formula; symmetry; system; method; remark; result
Co5Ni3Ag2; P3m1; Rh substituting for Co (site 5 of 5), 6.67% Rh; DFT (r2SCAN); -; "lattice constant a 2.585 Å; lattice constant c 21.18 Å; mean distance from the doped site to its 12 nearest neighbours 2.550 Å; change in volume per atom 1.330 %"
monoclinic YBiO₄; P2/c; (001) surface plane, 5.4 Å thick layer; mTASK; -; electron affinity 4.6 eV
tetragonal Y₃Ge₂; P4/mbm; (100) surface plane, 3.8 Å thick layer; GAM; -; density of states within about 0.2 eV of the Fermi level 1.662 states/eV per atom
InSn3; P-6m2; (11-20) surface, 8.2 Å film; DFT (PBEsol); -; density of states within about 0.2 eV of the Fermi level 0.456 states/eV per atom
rhombohedral MgNi₄O₈; R3̄m; O-site S (3-fold site), 1/16 substitution; DFT (PBEsol); not the ground state; "net spin moment of the cell 3.911 μB; largest spin moment on one atom 1.523 μB"
Zn₂In₂S₅; -; neutral Zn vacancy (site 1 of 2) in a sheet, periodic cell with 36 atoms; DFT (r2SCAN); doubtful; work function 6.3 eV
cubic NiCuZnAl; F4̄3m; -; vdW-DF3-opt1; -; "density of states within about 0.2 eV of the Fermi level 0.327 states/eV per atom; mean Fermi velocity 9.352 10⁵ m/s"
monoclinic ordered FrBr₀.₄I₀.₆; C2/m; -; DFT (r2SCAN); -; volume 58 Å³ per atom
trigonal SrPtIn; P31m; -; r²SCAN+SOC; -; density of states within about 0.4 eV of the Fermi level 0.482 states/eV per atom
tetragonal Ti₂MnFePt₂Ga₂; P4̄m2; Pt-site Ir (site 2 of 2), 1/8 substitution; PBEsol+DMFT; -; "largest lasting moment of a d shell in the paramagnet 3.050 μB; largest instantaneous moment of a d shell 3.306 μB"
tetragonal Sr₄ZnCdGe₄O₂S₁₂; P4̄; -; DFT (r2SCAN); -; "elastic Debye temperature 285.6 K; highest zone-centre vibration of the computed cell 688.8 cm⁻¹"
trigonal Cd₅ZnSe₃Te₃; P3m1; Te-site Bi (site 2 of 3), 1/9 substitution; DFT-LDA; doubtful: it includes the strain energy of another functional's geometry; substitution energy 2.0 eV
tetragonal RhAg₃Zn₄; P4/mmm; neutral Zn-on-Rh antisite, periodic cell with 32 atoms; DFT (r2SCAN); -; "mean outward shift of the defect site's first shell of neighbours 0.072 Å; largest shift of a host atom 0.184 Å"
tetragonal LiLa₂AuO₂Se₂; P4̄m2; Li-site Mg, 1/4 substitution; DFT (PBEsol); -; substitution energy 1.4 eV
InCrS₃; -; S-site P (next to 1 Cr and 2 In) in a sheet, 1/12 substitution; HSEsol; doubtful; electron affinity 6.2 eV
cubic K₂ScRuO₆; Fm3̄m; -; OFR2; -; density of states within about 0.4 eV of the Fermi level 0.404 states/eV per atom
ScInGe2O7; C2; Y substituting for Sc, 1 in 4; r²SCANh; -; "calculated widest gap near the Fermi level 4.499 eV; calculated gap between filled and empty levels 4.499 eV"
monoclinic Fe₃Pt₆MnNi₂; C2/m; -; DFT (PBEsol); not the ground state; formation energy -0.2 eV per atom
monoclinic CsHPtF₆; C2; -; HISS; -; "calculated widest gap near the Fermi level 5.630 eV; calculated gap between filled and empty levels 5.630 eV"
Mn2FeCo; R3m; (11-20) surface, 4.9 Å film; DFT (PBEsol); doubtful; "mean distance to the nearest neighbour 2.324 Å; distance between the film's outermost nuclei 3.794 Å; shortest distance between two atoms 2.277 Å"
YTiO3; R3c; -; DFT-LDA; doubtful: it includes the strain energy of another functional's geometry; energy of mixing from Ti2O3 and Y2O3 in the R-3c structure 35.55 meV/atom
tetragonal Ba₂Sr₂Cu; P4/mmm; neutral Ba vacancy (12-fold site), supercell size: 30 atoms, reference: pure elements; hybrid DFT (HSE06); doubtful: it includes the strain energy of another functional's geometry; formation energy 0.8 eV
hexagonal YGaO₃; P6₃cm; Ga-site Se, 1/6 substitution; evGW@r²SCAN; -; "calculated widest gap near the Fermi level 2.567 eV; calculated gap between filled and empty levels 2.567 eV"
SrPtGa; P63/mmc; Cd substituting for Ga, 1 in 8; r²SCAN-L; -; density of states within about 0.4 eV of the Fermi level 0.558 states/eV per atom